Calculated properties

NbBTe [R-3m, no. 166] by SCAN+rVV10 -> atomic volume 16.9 Å³ per atom
Zr₆GaSi [Pm-3, no. 200] by DFT (r2SCAN) -> ΔHf -0.35 eV/atom
Mn₂RhGe [P4/mmm, no. 123] by r2SCAN+SOC -> calculated band gap 0.00 eV
Ti₅ZnAl₄ [P4/mmm, no. 123] by DFT (r2SCAN) -> ΔHf -0.41 eV/atom
Ga₂Se₂Te [I4₁md, no. 109], biaxially strained by +1.5% in the (100) plane by DFT (PBEsol) -> frequency of the lowest Γ-point optical mode (negative values denote imaginary frequencies) 36.06 cm-1, ⟨ε∞⟩ 7.161, long-wavelength refractive index n∞ averaged over polarisation directions 2.676
CsMgBeF₅ [P1, no. 1] by DFT (PBEsol) (remark: without LO-TO splitting) -> highest-frequency Γ mode without LO–TO splitting 921 cm-1
Ti₂Pt₂GeSi [R3m, no. 160] by DFT (LDA) (remark: doubtful: it includes the strain energy of another functional's geometry) -> ΔHf -0.94 eV/atom
cubic perovskite strontium ferrate(IV) [Pm-3m, no. 221], (110) in-plane biaxial strain of +3%, no out-of-plane cell relaxation by SevenNet-0 (machine-learned potential) -> frequency of the lowest Γ-point optical mode (negative values denote imaginary frequencies) 82.55 cm-1
CaAgSb [P6₃mc, no. 186] by DFT (LDA) (remark: doubtful: the gap is so narrow that the bands may be crossed or inverted) -> calculated band gap 0.04 eV
ZnGeS₂ [P3m1, no. 156] by rev-vdW-DF2 -> hole effective mass mh* harmonically averaged over directions 0.735 mₑ, arithmetic mean of the Voigt and Reuss shear moduli 28.74 GPa, VRH-averaged elastic modulus E 73.73 GPa, C11 111.1 GPa, C12 39.16 GPa
Hg₃SnS₂Te₂ [P3m1, no. 156], at p = 6 GPa by vdW-DF3-opt2 -> average DOS within approximately ±0.2 eV of the Fermi level 0.223 states/eV per atom
Ba3Se2Te [P-3m1] by DFT (LDA) -> hole effective mass mh* harmonically averaged over directions 0.431 mₑ, arithmetic mean of the Voigt and Reuss shear moduli 22.62 GPa, VRH-averaged elastic modulus E 57.25 GPa, C11 69.04 GPa, C12 21.65 GPa